Calculated properties

(0001) facet of LaF3, reaction La* + 3 F* + 2 Hhfac(g) → La vacancy + LaF(hfac)2(g) + 2 HF(g) at a top La atom (originally bonded to 9 F), 1.33 nm² supercell
functional: HSE06-D3(BJ)//r²SCAN+rVV10
remark: r2SCAN+rVV10 missed its lab check on which materials etch
energy change of the overall reaction per etched atom: 4.86 eV

(11-20) face of alpha-AlF3, reaction Al* + 3 F* + 2 Hhfac(g) → Al vacancy + AlF(hfac)2(g) + 2 HF(g) at a top Al atom (originally bonded to 5 F), 1.39 nm² supercell
functional: RPBE//r²SCAN+rVV10
remark: r2SCAN+rVV10 missed its lab check on which materials etch
energy change of the overall reaction per etched atom: 1.77 eV

fluorinated wz-ZnO(10-10), 11.9 F nm⁻², reaction Zn* + 2 F* + 2 Htfac(g) → Zn vacancy + Zn(tfac)2(g) + 2 HF(g) (tfac = trifluoroacetylacetonate) at a top Zn atom (originally bonded to 4 F and 1 O), 1.34 nm² supercell
functional: rev-vdW-DF2//r²SCAN+rVV10
remark: r2SCAN+rVV10 missed its lab check on which materials etch; the surface is metastable, as it has a lower form
energy change of the overall reaction per etched atom: 1.37 eV

NiCl2 bulk (R-3m), etch reaction NiCl2(s) + 2 NH3(g) → NiCl2(NH3)2(g)
functional: rev-vdW-DF2//r²SCAN+rVV10
remark: only r2SCAN+rVV10 has a lab check's verdict; another spin state is close in energy
energy change of the overall reaction per etched atom: -0.57 eV

MgCl2 bulk (R-3m), etch reaction MgCl2(s) + Hacac(g) → MgCl(acac)(g) + HCl(g)
functional: RPBE//r²SCAN+rVV10
remark: only r2SCAN+rVV10 has a lab check's verdict
energy change of the overall reaction per etched atom: 1.00 eV

fivefold-coordinated site on ScF3(100), reaction Sc* + 3 F* + 2 CH3OH(g) → Sc vacancy + ScF(OCH3)2(g) + 2 HF(g) at a top Sc atom (originally bonded to 5 F), 1.62 nm² supercell
functional: RPBE//r²SCAN+rVV10
remark: r2SCAN+rVV10 missed its lab check on which materials etch; the vacancy's form may be peculiar to r2SCAN+rVV10
energy change of the overall reaction per etched atom: 5.73 eV

bulk Ir (Fm-3m), etch reaction Ir(s) + 2 HCl(g) + 2 CO(g) → IrCl2(CO)2(g) + H2(g)
functional: rev-vdW-DF2//r²SCAN+rVV10
remark: only r2SCAN+rVV10 has a lab check's verdict; a structure isn't fully relaxed
energy change of the overall reaction per etched atom: -0.38 eV

(010) facet of YF3, reaction Y* + 3 F* + 3 HCl(g) → Y vacancy + YCl3(g) + 3 HF(g) at a top Y atom (originally bonded to 8 F), 1.66 nm² supercell
functional: r²SCAN+rVV10
remark: this method missed its lab check on which materials etch
energy change of the overall reaction per etched atom: 6.68 eV

amorphous Al2O3 surface with an F coverage of 7.2 nm⁻², reaction Al* + 3 F* + 3 C2H6(g) → Al vacancy + Al(C2H5)3(g) + 3 HF(g) at a top Al atom (originally bonded to 2 O and 2 F), 1.11 nm² supercell
functional: rev-vdW-DF2//r²SCAN+rVV10
remark: r2SCAN+rVV10 missed its lab check on which materials etch; one patch of a glass that a learned potential made; the surface is metastable, as it has a lower form
energy change of the overall reaction per etched atom: 8.75 eV

bixbyite-structure In2O3(111) fluorinated to 3.4 F per nm², reaction In* + 3 F* + Ga(NMe2)3(g) → In vacancy + InF2(NMe2)(g) + GaF(NMe2)2(g) at a top In atom (originally bonded to 3 O and 3 F), 1.78 nm² supercell
functional: RPBE//r²SCAN+rVV10
remark: r2SCAN+rVV10 missed its lab check on which materials etch
energy change of the overall reaction per etched atom: 3.41 eV

(110) facet of ZnF2, reaction Zn* + 2 F* + 2 Si(CH3)3(OCH3)(g) → Zn vacancy + Zn(OCH3)2(g) + 2 SiF(CH3)3(g) at a top Zn atom (originally bonded to 5 F), 1.65 nm² supercell
functional: rev-vdW-DF2//r²SCAN+rVV10
remark: r2SCAN+rVV10 missed its lab check on which materials etch
energy change of the overall reaction per etched atom: 2.80 eV

amorphous HfO2 surface with an F coverage of 6.7 nm⁻², reaction Hf* + 4 F* + 3 CH3OH(g) → Hf vacancy + HfF(OCH3)3(g) + 3 HF(g) at a top Hf atom (originally bonded to 5 F and 1 O), 1.19 nm² supercell
functional: r²SCAN+rVV10
remark: this method missed its lab check on which materials etch; one patch of a glass that a learned potential made; the surface is metastable, as it has a lower form
energy change of the overall reaction per etched atom: 5.63 eV